orthorhombic NbTi3Si4 (Pmmm), V_Si× (site 2 of 2), biaxial ε∥ = -1.2%, (001) plane in the ordered lattice's basis, cell size 32 atoms, μi at pure-element values; PET-OMat-S (machine-learned potential); formation energy 1.80 eV
beta-WB (Cmcm), neutral W vacancy, 28-atom cell, W-rich; PET-OMAD-S (machine-learned potential); formation energy 1.47 eV
hexagonal Ti4AlGeC2 (P-6m2), Al_Ge×, biaxial ε∥ = -1.2%, (0001) plane in the ordered lattice's basis, cell size 32 atoms, μi at pure-element values; LAK (remark: doubtful: it includes the strain energy of another functional's geometry); formation energy 0.08 eV
calcite CaCO3 (R-3c), neutral Ca vacancy, 40-atom cell, from the pure elements; LDA (remark: doubtful: it includes the strain energy of another functional's geometry); formation energy 10.42 eV
Th2N2Se (I4/mmm), neutral Th vacancy, 25-atom cell, from the pure elements; MACE-MPA-0+D3(BJ) (machine-learned potential); formation energy 10.79 eV
ZrSnTe (P4/nmm), neutral Te-on-Zr antisite, 24-atom cell, from the pure elements; revPBE (remark: doubtful: it includes the strain energy of another functional's geometry); formation energy 4.46 eV
cubic In4Sb3As (P-43m), V_Sb×, 32-atom supercell, elemental reference states; GGA-PBE; formation energy 2.28 eV
β-Si3N4, N_i×, 28-site supercell, μ_Si at the Si-rich limit; PET-OMat-S (machine-learned potential); formation energy 6.98 eV
rhombohedral NaTaN2 (R-3m), V_Ta×, 28-atom supercell, elemental reference states; GGA-PBEsol (remark: doubtful); formation energy 11.47 eV
ZrTi4N5 (C2/m), neutral N vacancy (next to 6 Ti), 30-atom cell, from the pure elements; r²SCAN+D3(BJ) (remark: doubtful: it includes the strain energy of another functional's geometry); formation energy 3.38 eV
orthorhombic TiSi (Cmmm), Ti_Si×, 32-site supercell, μ_Si at the Si-rich limit; MACE-MPA-0 (machine-learned potential); formation energy 1.47 eV
WP2 (C2/m), neutral W vacancy, 36-atom cell, P-rich; optB88-vdW (remark: doubtful: it includes the strain energy of another functional's geometry); formation energy 1.22 eV
CoAl (C2/m), neutral Co-on-Al antisite, 36-atom cell, Al-rich; GGA-PBEsol; formation energy 2.10 eV
tetragonal Sr2HfTiO6 (I4/m), Hf_Ti×, 40-atom supercell, elemental reference states; PET-OMat-S (machine-learned potential); formation energy -1.15 eV
BiSb3S3Te3 (Cm), neutral Te interstitial, 30-atom cell, from the pure elements; SevenNet-l3i5+D3(BJ) (machine-learned potential); formation energy 0.92 eV
hexagonal Li2MgPb (P6_3/mmc), Li_Pb×, 24-atom supercell, elemental reference states; PET-OMat-S+D3(BJ) (machine-learned potential); formation energy 1.67 eV
Cu3Au-type MnNi3, V_Mn×, 32-site supercell, μ_Mn at the Mn-rich limit; GGA-PBE; formation energy 2.22 eV
rutile VO2 (P4_2/mnm), Li_i×, 24-site supercell, μ_V at the V-rich limit; GGA-PBEsol; formation energy -1.63 eV
CdZn5S6 (P3m1), neutral Zn vacancy (site 3 of 5), 48-atom cell, from the pure elements; GGA-PBEsol; formation energy 4.05 eV
trigonal ZnSiN2 (P3m1), V_Si×, 36-atom supercell, elemental reference states; PET-OMat-S (machine-learned potential); formation energy 4.20 eV
trigonal WMoB4 (P-3m1), V_B× (site 4 of 4), 48-atom supercell, elemental reference states; GGA-PBEsol; formation energy 0.45 eV
SnSSe, S_Sn× (next to 2 S and 4 Se) in a sheet, 36-atom supercell, elemental reference states; SevenNet-l3i5 (machine-learned potential); formation energy 2.94 eV
trigonal Ga2AlP3 (P3m1), F_i×, 24-atom supercell, elemental reference states; GGA-PBE; formation energy -1.68 eV
Mg2CdHgTe4 (P1), neutral Hg vacancy, 32-atom cell, from the pure elements; GGA-PBEsol; formation energy 2.27 eV
rhombohedral WTi3C4 (R-3m), V_C× (next to 3 Ti and 3 W), 32-atom supercell, elemental reference states; GGA-PBE; formation energy 0.08 eV
rhombohedral ZrTiN2 (R-3m), V_Zr×, 28-atom supercell, elemental reference states; GGA-PBEsol; formation energy 2.90 eV
monoclinic Hf2SSeTe2 (Cm), V_S× (site 1 of 2), 24-atom supercell, elemental reference states; PBE+D3(BJ); formation energy 4.60 eV
Sn2SiGeO8 (Immm), neutral O vacancy (next to 1 Ge, 1 Si and 1 Sn), 24-atom cell, from the pure elements; SevenNet-l3i5 (machine-learned potential); formation energy 3.50 eV
Sc3AlN4 (C2/m), neutral Sc vacancy (site 2 of 2), 32-atom cell, from the pure elements; SevenNet-l3i5 (machine-learned potential); formation energy 7.33 eV
SiSn (R3m), neutral Si vacancy (next to 1 Si and 3 Sn), 32-atom cell, Si-rich; PW91 (remark: doubtful: it includes the strain energy of another functional's geometry); formation energy 1.36 eV
tetragonal Si2CGe (P-4m2), V_C×, 32-atom supercell, elemental reference states; GGA-PBEsol (remark: doubtful); formation energy 0.32 eV
orthorhombic SnSiO4 (Cmmm), V_O× (4-fold site), 24-atom supercell, elemental reference states; GGA-PBEsol; formation energy 3.59 eV